First-principles data

The reaction HfCl4 → HfCl3* + Cl* at a full inhibitor layer of aniline (bound by aniline → C6H6N* + ½ H2; 3.9 per nm²), less one molecule per cell, on Mo(110)-(2×1)-O (0.5 ML, threefold hollow sites) (supercell area of 1.82 nm²) was studied in optB88-vdW//r²SCAN+rVV10 (remark: not checked against measurements; the top may be a constrained point on the way into the layer), where its transition-state energy (relative to the separated reactants) equals -0.31 eV.
Within r²SCAN+rVV10, the reaction C5H13O2Si* + H2 → C5H14O2Si + H* at a full inhibitor layer of trimethoxy(propyl)silane (bound by Si(nPr)(OMe)3 + H* → SiC5H13O2* + CH4O; 1.8 per nm²) on TiN(111) covered by a complete O layer continuing the N sublattice, with H on one third of the O atoms (supercell area of 1.62 nm²) is found to have a Bader charge of the reacting O atom at the transition state of -1.32 e and a Bader charge of the reacting Si atom at the transition state of 3.10 e.
The reaction Ge2H6 → GeH2(GeH3)* + H* on amorphous HfO2 with 6.7 OH per nm² (1.19 nm² cell) was studied in r²SCAN+rVV10 (remark: this method missed its lab check on barriers; one patch of a glass that a learned potential made; other bonds change too), where its activation barrier (from the adsorbed state) equals 1.44 eV and its transition-state energy (relative to the separated reactants) equals 0.81 eV.
The reaction HfCpCl3 → Hf(C5H5)Cl2* + Cl* (HfCpCl3 = trichloro(cyclopentadienyl)hafnium) at a full inhibitor layer of butanethiol (bound by BuSH → C4H9S* + ½ H2; 6.1 per nm²), less one molecule per cell, on bare W(110) (1.48 nm² cell) was studied in optB88-vdW//r²SCAN+rVV10 (remark: not checked against measurements; the inhibitors move aside, over an unknown barrier; the reference layer relaxed to a lower form), where its reaction energy (from the separated reactants to the adsorbed products) equals 1.34 eV.
The reaction N-H* + Ni(dmap)2 → N-Ni(dmap)* + Hdmap (Ni(dmap)2 = bis(1-dimethylamino-2-propoxo)nickel) on a-Si$_3$N$_4$ with 4.3 NH$_2$/nm² and 4.3 NH/nm² (supercell area of 2.33 nm²) was studied in optB88-vdW//r²SCAN+rVV10 (remark: r2SCAN+rVV10 missed its lab check on barriers; a structure isn't fully relaxed; its edge-sharing tetrahedra may be unusually reactive; its electronic state is in doubt; one patch of a glass that a learned potential made; the slab has a lower form), where its transition-state energy (relative to the separated reactants) equals -0.21 eV.
The reaction O-H* + MoO2Cl2 → O-MoOCl2(OH)* on Si0.5Ge0.5(100), with OH on each dimer's Si and H on its Ge, on alternate sides of the row (1.22 nm² cell) was studied in optB88-vdW//r²SCAN+rVV10 (remark: r2SCAN+rVV10 missed its lab check on barriers; one random arrangement of the alloy), where its transition-state energy (relative to the separated reactants) equals -0.05 eV.
The reaction Ru(tmm)(CO)3 → Ru(tmm)(CO)2* + CO (Ru(tmm)(CO)3 = tricarbonyl(trimethylenemethane)ruthenium) at a full inhibitor layer of bis(dimethylamino)dimethylsilane (bound by SiMe2(NMe2)2 + H* → SiC4H12N* + C2H7N; 0.7 per nm²) on methylated amorphous SiO2 (a model of SiOCH), with 2.8 Si-CH3 and 1.4 OH per nm² (1.45 nm² cell) was studied in optB88-vdW//r²SCAN+rVV10 (remark: not checked against measurements; a spectator ligand has slipped on or left its metal; from a constrained structure, not a true saddle; one patch of a glass that a learned potential made; the constraint may raise the top; the slab may have a lower form; the true top may be higher), where its transition-state energy (relative to the separated reactants) equals 1.55 eV, its activation barrier (from the adsorbed state) equals 2.36 eV and its shift of the transition-state energy by the inhibitor (inhibited less uninhibited surface, each at its best site) equals 0.61 eV.
The reaction C7H15F3NSi* → CH2* + C6H13F3NSi* at a full inhibitor layer of (dimethylamino)dimethyl(3,3,3-trifluoropropyl)silane (bound by SiMe2(C2H4CF3)(NMe2) → SiC7H15NF3* + ½ H2; 1.9 per nm²) on bare Ru(0001) (1.57 nm² cell) was studied in transition-state theory on optB88-vdW//r²SCAN+rVV10 (remark: r2SCAN+rVV10 missed its lab check on layers' densities and losses; with estimated vibrations), where its Arrhenius activation energy of the forward reaction (250 °C) equals 0.22 eV, its log10 of the rate constant of the forward reaction in s⁻¹ (250 °C) equals 10.6 and its log10 of the forward rate per site in s⁻¹, ignoring the reverse reaction (250 °C) equals 10.6.
The reaction O-[C3H9Si]* + MoO2(acac)2 → O-MoO(acac)2(O[C3H9Si])* (MoO2(acac)2 = bis(acetylacetonato)dioxomolybdenum) at a full inhibitor layer of (dimethylamino)trimethylsilane (bound by SiMe3(NMe2) + H* → SiC3H9* + C2H7N; 2.7 per nm²), less one molecule per cell, on amorphous Al2O3 with 7.2 OH per nm² (1.11 nm² cell) was studied in ωB97M-V//r²SCAN+rVV10 (remark: not checked against measurements; one patch of a glass that a learned potential made; the slab has a lower form), where its reaction energy (from the separated reactants to the adsorbed products) equals -1.15 eV.
The reaction HfCpCl3 → Hf(C5H5)Cl2* + Cl* (HfCpCl3 = trichloro(cyclopentadienyl)hafnium) on disordered RuO$_2$ layer on Ru(0001), with 3.8 OH per nm² (a model of ruthenium's native oxide) (supercell area of 1.57 nm²) was studied in RPBE//r²SCAN+rVV10 (remark: not checked against measurements; its electronic state is in doubt; one patch of a glass that a learned potential made), where its reaction energy (from the separated reactants to the adsorbed products, with the surface annealed) equals -0.12 eV.
Within r²SCAN+rVV10, bis(ethylcyclopentadienyl)ruthenium adsorbed on a full inhibitor layer of (dimethylamino)trimethylsilane (bound by SiMe3(NMe2) + H* → SiC3H9* + C2H7N; 2.8 per nm²) on hydroxylated wurtzite ZnO(0001), with 5.6 bridging OH per nm² (1.44 nm² cell) (remark: the polar slab has an unscreened field) is found to have a shortest distance from the molecule's C to an inhibitor's H of 2.73 Å, a height of the precursor's Ru above the undisturbed layer's top heavy atom of 4.5 Å and a net Bader charge of the adsorbed molecule of 0.00 e.
The reaction HfCl4 → HfCl3* + Cl* at a full inhibitor layer of butanethiol (bound by BuSH + OH* → C4H9S* + H2O; 5.7 per nm²), less one molecule per cell, on Co native oxide surface model: wurtzite CoO(0001), 5.7 OH/nm², all bridging (at a gas pressure of 10 Pa, in a 1.40 nm² simulation cell) was studied in transition-state theory on HSE06-D3(BJ)//r²SCAN+rVV10 (remark: not checked against measurements; from a constrained structure, not a true saddle; the top may be a constrained point on the way into the layer; the top of the way in, as none of the reaction's own was located; with estimated vibrations), where its log10 of the rate constant of the reaction from the adsorbed state in s⁻¹ (250 °C) equals -2.8.
Within optB88-vdW//r²SCAN+rVV10, the reaction Ru(dmpd)2 → C14H21Ru* + H* (by C-H scission; Ru(dmpd)2 = bis(2,4-dimethylpentadienyl)ruthenium) at a full inhibitor layer of butanethiol (bound by BuSH → C4H9S* + ½ H2; 6.1 per nm²), less one molecule per cell, on clean (111) surface of copper (supercell area of 1.48 nm²) (remark: not checked against measurements; a higher saddle may lie on the way; a surface atom is drawn up, over an unknown barrier; an unconfirmed saddle) is found to have a transition-state energy (relative to the separated reactants) of 2.74 eV, an activation barrier (from the adsorbed state) of 3.56 eV and a shift of the transition-state energy by the inhibitor (inhibited less uninhibited surface, each at its best site) of 2.37 eV.
Tetrakis(dimethylamido)hafnium adsorbed on a full inhibitor layer of (dimethylamino)trimethylsilane (bound by SiMe3(NMe2) + H* → SiC3H9* + C2H7N; 2.3 per nm²), less one molecule per cell, on hydroxylated rutile SnO2(110), with 4.7 terminal OH and 4.7 bridging OH per nm² (1.29 nm² cell) was studied in transition-state theory on HSE06-D3(BJ)//r²SCAN+rVV10 (remark: not checked against measurements; sensitive to the slab's thickness; with estimated vibrations), where its Arrhenius activation energy of molecular desorption (250 °C) equals 1.03 eV, its log10 of the rate constant of molecular desorption in s⁻¹ (150 °C) equals 6.8, its log10 of the rate constant of molecular desorption in s⁻¹ (250 °C) equals 9.2 and its log10 of the rate constant of molecular desorption in s⁻¹ (350 °C) equals 10.7.
TiCl4 adsorbed on a full inhibitor layer of acetylacetone (enol) (bound by Hacac + OH* → C5H7O2* + H2O; 2.0 per nm²) on OH-terminated amorphous TiO$_2$ (4.1 OH nm⁻²) (at a gas pressure of 10 Pa, in a 1.46 nm² simulation cell) was studied in transition-state theory on ωB97M-V//r²SCAN+rVV10 (remark: not checked against measurements; one patch of a glass that a learned potential made; with estimated vibrations), where its log10 of the equilibrium fractional coverage by the intact molecule, ignoring reactions (250 °C) equals -1.3.
Within HSE06-D3(BJ)//r²SCAN+rVV10, the reaction [C5H4N]H* + Ru(EtCp)2 → [C5H4N]Ru(EtCp)* + EtCpH (Ru(EtCp)2 = bis(ethylcyclopentadienyl)ruthenium) at a full inhibitor layer of pyridine (bound by pyridine → C5H4N* + H*; 2.0 per nm²) on amorphous MoO3 with 4.1 OH per nm² (a model of molybdenum's native oxide) (1.46 nm² cell) (remark: not checked against measurements; a structure isn't fully relaxed; one patch of a glass that a learned potential made) is found to have a reaction energy (from the separated reactants to the adsorbed products) of 0.92 eV.
Within transition-state theory on r²SCAN+rVV10, MoF6 adsorbed on clean NiSi(010) (Pnma setting, b the shortest axis) (at a gas pressure of 10 Pa, in a 1.13 nm² simulation cell) (remark: not checked against measurements; a lower, reacted state exists; the adsorbed molecule has a nearly broken bond; the slab has a lower form) is found to have a log10 of the equilibrium fractional coverage by the intact molecule, ignoring reactions (250 °C) of 0.0.
Within r²SCAN+rVV10, tricarbonyl(trimethylenemethane)ruthenium adsorbed on Si(100)-(2×1), with one Cl on each dimer atom (1.18 nm² cell) (remark: not checked against measurements) is found to have a molecular adsorption energy (negative if bound) of -0.38 eV.